Zn2STe in R3m, Sb substituting for S (site 1 of 2), 1 in 8; PBEsol; substitution energy 2.21 eV
Ba3Ti2MnO9 in P-3m1; PBEsol; largest spin moment on one atom 2.442 μB
ZnNiCu₂Te₄ in I4̄2m, #121; LDA; density of states within about 0.4 eV of the Fermi level 0.711 states/eV per atom
Ni₂PtFe₂ in P4mm, #99; PBEsol+DMFT; largest lasting moment of a d shell in the paramagnet 2.433 μB; largest instantaneous moment of a d shell 2.719 μB
Al₂GaIn₃P₆ in Pm, #6, point defect Ga_In⁰ (site 2 of 3), 24-atom cell, chemical potentials of the pure elements; PBEsol; formation energy -0.38 eV
Zn₄BeS₃Te₂(112̄0) surface in R3m, #160, 7.9 Å thick film; EV93; electron affinity 2.81 eV
SrAsO3 in C2/m; PBEsol (remark: doubtful); hole mass (harmonic mean over directions) 0.682 m_e
Ni₅ZrSc₄ in P4/mmm, #123; r2SCAN+rVV10; volume 15.6 Å³ per atom
Mg2Cd2STe3 in P1, Bi substituting for Te (next to 3 Cd and 1 Mg), 1 in 12; r2SCAN; net spin moment of the cell 1 μB; largest spin moment on one atom 0.282 μB
β-silicon nitride, point defect Nb_Si, doped with 16.7% niobium; PBEsol+DMFT; largest lasting moment of a d shell in the paramagnet 0.146 μB; largest instantaneous moment of a d shell 1.543 μB
BiIr₂O₆(112̄0) surface in P3̄1m, #162, 10.6 Å thick film; PBEsol (remark: not the ground state; doubtful); surface energy 1.32 J/m²
Sc₄SbTe₃(100) surface in I4/mmm, #139, 14.5 Å thick film; HISS; computed band gap 0.00 eV
AgYSe₂(001) surface in P2₁2₁2₁, #19, 20.4 Å thick film; PBEsol; computed band gap 0.98 eV
SnIn₄Zn₃Ba₂ in P4̄m2, #115, point defect v_Zn⁰ (5-fold site), 30-atom cell, chemical potentials of the pure elements; HSE06 (remark: doubtful: it includes the strain energy of another functional's geometry); formation energy 0.51 eV
double perovskite PtZnLa₂O₆; HISS (remark: doubtful); mean electron effective mass 1.01 electron masses
La3RhSe2, (001) film, about 9 Å thick (on the ordered crystal's own axes); WC; density of states within about 0.2 eV of the Fermi level 0.805 states/eV per atom